Calculated properties

compound & system & theory & remark & result \\
\hline
near-interface V_O–H defect in the a-Al$_{2}$O$_{3}$/β-Ga$_{2}$O$_{3}$(-201) stack & 6.0 Å from interface 1 on the β-Ga$_{2}$O$_{3}$ side & TASK & one site in one model; a metastable level in HSE06; the passivant doesn't stay bonded at the defect; the same calculation in HSE06 missed its lab check & ε(+2/+1) − E$_{VBM}$(β-Ga$_{2}$O$_{3}$) 0.27 eV \\
N on O's site with added H near the interface of amorphous SiO2 on β-Ga2O3(-201) & 3.1 Å into the β-Ga2O3 from interface 1 & HSE06 & one site in one model; the passivant doesn't stay bonded at the defect; this method missed its lab check & ε(+2/0) − E$_{VBM}$(β-Ga$_{2}$O$_{3}$) 1.13 eV \\